Computed values

MgHfN2 [R-3m], at 5 GPa; PBEsol; atomic volume 10.8 Å^3/atom